Computed values

r2SCAN shifted to the HSE06 gap predicts that Rb3Ag2CeF9 (space group P-3m1) has a RI (long-wavelength limit) of 1.84, a high-frequency dielectric constant of 3.40, an index of refraction n for 589 nm light of 2.51, a zero-frequency electronic birefringence Δn(0) of 0.115, a birefringence Δn at 589 nm of 1.033 and an optical absorption edge at 1 μm⁻¹ (direct transitions only) of 1.34 eV.

r2SCAN shifted to the HSE06 gap predicts that AgUNbO6 (space group P-31c) has a RI (long-wavelength limit) of 2.26, a high-frequency dielectric constant of 5.12, an index of refraction n for 589 nm light of 2.38, a zero-frequency electronic birefringence Δn(0) of 0.262, a birefringence Δn at 589 nm of 0.299 and an Abbe value of 12.

r2SCAN+U shifted to the HSE06 gap predicts that Li4FeW3O12 (space group P2) has a RI (long-wavelength limit) of 2.15, a high-frequency dielectric constant of 4.62, an index of refraction n for 589 nm light of 2.27, a zero-frequency electronic birefringence Δn(0) of 0.124, a birefringence Δn at 589 nm of 0.084 and an optical absorption edge at 1 μm⁻¹ (direct transitions only) of 2.23 eV.

r2SCAN+U shifted to the HSE06 gap gives murdochite-type Mg6MnO8 a RI (long-wavelength limit) of 1.84, a high-frequency dielectric constant of 3.40, an index of refraction n for 589 nm light of 1.89, an Abbe value of 28, an optical absorption edge at 1 μm⁻¹ (direct transitions only) of 4.66 eV and a calculated absorption onset relative to the band gap of 0.14 eV.